Formula & Symmetry & Functional & Remark & Result \\
\hline
CaIn$_{2}$P$_{2}$(10-11) & #194 & r2SCAN & may be polar & surface energy σ 0.85 J m-2 \\
Hf$_{2}$Ir$_{2}$La & #139 & r2SCAN & - & ΔH$_{f}$ -0.90 eV per atom \\
BeCu$_{2}$GeS$_{4}$ & #121 & HSE06 & - & calculated band gap 1.51 eV \\
CuPt-ordered Ga$_{0.5}$Al$_{0.5}$As(01-18) & - & r2SCAN & - & surface energy σ 0.79 J m-2 \\